DFT results

When the initial uptake of Hf(NO3)4 with no inhibitor on Cu2O(100) with 5.6 bridging OH per nm² (a model of copper's native oxide) versus amorphous SiO2 with 4.1 OH per nm² (precursor at 10 Pa) is calculated with transition-state theory on r2SCAN+rVV10 (no better than guessing on published processes) (remark: this method missed its lab check on sticking probabilities; first steps on ideal surfaces, not a film's selectivity; one patch of a glass that a learned potential made; the slab has a lower form; this approach missed its lab check on selectivity), the log₁₀ of the uptake selectivity ratio, oxidized Cu over SiO₂, at 250 °C is 2.6 and the log₁₀ of the uptake selectivity ratio, oxidized Cu over SiO₂, at 350 °C is 3.2.